With HSE06+D3, we obtain for an atomically thin sheet of AlPSiS (P3m1) (1 layer) a calculated direct band gap of 3.196 eV and an orientationally averaged effective hole mass (harmonic average) of 2.191 mₑ.

Calculations on YAlCO (R-3m) with r2SCAN yield a length of lattice vector a of 3.459 Å and a cell parameter along the c axis of 30.95 Å.

Calculations on substitutional gallium on the indium site in AgCd2InSe4 (I-42m) (1 in 4) with HSE06 yield a calculated largest E_g near the Fermi energy of 1.232 eV and a calculated ε(lowest unoccupied) − ε(highest occupied) of 1.232 eV.

With PET-OMat-S+D3(BJ) (machine-learned potential), we obtain for the (110) facet of CsYHgSe3 (Cmcm) (8.1 Å film) a surface energy per unit area of 0.4 J/m².

Calculations on AuGeP2 (I-42d) with PBEsol yield a DOS within ~0.2 eV of E_F of 0.480 states/eV per atom, a Hill shear modulus of 16.73 GPa, an isotropic Young's modulus in the Voigt–Reuss–Hill (VRH) scheme of 47.27 GPa, an elastic stiffness c11 of 102.4 GPa, an elastic stiffness c12 of 94.20 GPa and an elastic stiffness c13 of 77.44 GPa.

Calculations on a neutral cadmium-site vacancy (next to 2 S and 2 Se) in ordered PbCdS0.5Se1.5 (P1) (32-atom cell) with HSE06 yield a calculated largest E_g near the Fermi energy of 1.166 eV and a calculated ε(lowest unoccupied) − ε(highest occupied) of 1.166 eV.

With HSE06, we obtain for the (001) facet of ScNi8P2 (C2/m) (20.2 Å film) (remark: doubtful: it includes the strain energy of another functional's geometry) a surface energy per unit area of 1.8 J/m².

With r2SCAN, we obtain for substitutional gallium on the germanium site in Cu2ZnGeS2Se2 (Fmm2) (20% Ga) a length of lattice vector a of 7.596 Å, a unit cell dimension b of 7.727 Å, a cell parameter along the c axis of 10.94 Å, a mean dopant-site bond length (CN = 4) of 2.353 Å and a ΔV_atom/V_atom of -0.058 %.

Calculations on HfAg (P4/nmm) with r2SCAN yield a formation energy per atom of -0.1 eV atom⁻¹.

With r2SCAN, we obtain for the (001) surface of IrPdSi2 (P21/m) (12.1 Å film) a calculated band-gap energy of 0.0 eV.

With r2SCAN+SOC, we obtain for MgTiPt6 (P4/mmm) a DOS within ~0.4 eV of E_F of 0.566 states/eV per atom.

Calculations on the (101) facet of TaWSi4 (P4/mmm) (12.0 Å film) with r2SCAN yield a WF of 5.1 eV.

With HSE06, we obtain for substitutional thallium on the aluminum site in Sr3Ga2Al2 (C2/m) (1 in 8) a DOS within ~0.4 eV of E_F of 0.442 states/eV per atom.

Calculations on YPt2Ge (P63/mmc) with r2SCAN+rVV10 yield a DOS within ~0.4 eV of E_F of 0.360 states/eV per atom.

Calculations on a neutral bromine-site vacancy (site 2 of 2) in cesium copper tribromide (I4/mmm) (30-atom cell, from the pure elements) with r2SCAN+D4 (remark: doubtful: it includes the strain energy of another functional's geometry) yield an E_f of 0.9 eV.

With HSE06, we obtain for V substituting for Au in δ-AuSn (P63/mmc) (1 in 16) a degree of spin polarisation around E_F of 1.26 % and a largest atomic spin magnetic moment of 2.809 Bohr magnetons.